Computed values

Compound & Space group & Theory & net magnetization [μB/atom] \\
\hline
triclinic bismuth iron gallium oxide Bi$_2$FeGaO$_6$ & P1, No. 1 & r2SCAN+U & 0.0 \\
cubic hafnium iron antimonide HfFe$_4$Sb & F$\bar{4}$3m, No. 216 & DFT (r2SCAN) & 1.5 \\
triclinic CoP$_2$O$_7$ & P$\bar{1}$, No. 2 & r2SCAN+U & 0.0 \\
cubic hafnium iron silicide Hf$_4$Fe$_7$Si$_6$ & Im$\bar{3}$m, No. 229 & DFT (r2SCAN) & 0.3 \\
orthorhombic manganese copper tin germanide Mn$_2$CuSnGe & Pmma, No. 51 & DFT (r2SCAN) & 0.0 \\
BaHgMnCl4 & P21/m & r2SCAN+U+rVV10 & 0.0 \\
monoclinic thallium calcium plutonium telluride Tl$_3$CaPu$_2$Te$_6$ & C2/m, No. 12 & r2SCAN+rVV10 & 0.0 \\
rhombohedral manganese chromium oxide Mn$_3$CrO$_8$ & R$\bar{3}$m, No. 166 & r2SCAN+U+rVV10 & 0.9 \\
K4Ac3NpS8 & R-3m & r2SCAN+rVV10 & 0.2 \\
Ba2PaSe2S2 & I4/mmm & r2SCAN+rVV10 & 0.0 \\
C18H20CuN6O10 & P-1 & r2SCAN+rVV10 & 0.0 \\
monoclinic Cu$_3$O$_2$F$_2$ & P2$_1$/c, No. 14 & r2SCAN+U & 0.0 \\
trigonal scandium carbide Sc$_4$C & P$\bar{3}$m1, No. 164 & DFT (r2SCAN) & 0.3 \\
HfFeZn11 & C2/m & DFT (r2SCAN) & 0.0 \\
monoclinic potassium protactinium vanadium sulfide K$_3$PaV$_2$S$_6$ & C2/m, No. 12 & DFT (r2SCAN) & 0.0 \\
CuFe3(PO4)4 & Pm & r2SCAN+U & 0.0 \\
tetragonal yttrium neptunium sulfide Y$_4$NpS$_5$ & I4/mmm, No. 139 & DFT (r2SCAN) & 0.0 \\
rhombohedral SrNi$_2$(AsO$_4$)$_2$ & R$\bar{3}$, No. 148 & r2SCAN+U & 0.0 \\
Ca2CuTeO6 & P21/c & DFT (r2SCAN) & 0.0 \\
monoclinic C$_{12}$H$_8$CoN$_2$O$_6$ & C2/c, No. 15 & r2SCAN+rVV10 & 0.0 \\
tetragonal W-Mo-Cr compound WMoCr & I4mm, No. 107 & DFT (r2SCAN) & 0.0 \\
monoclinic thallium cerium neptunium selenide Tl$_2$CeNpSe$_4$ & P2/m, No. 10 & r2SCAN+rVV10 & 0.1 \\
monoclinic strontium manganese tantalum oxide Sr$_2$MnTaO$_6$ & P2$_1$/c, No. 14 & r2SCAN+U & 0.0 \\
Ni8Pt6Ga & P-1 & DFT (r2SCAN) & 0.5 \\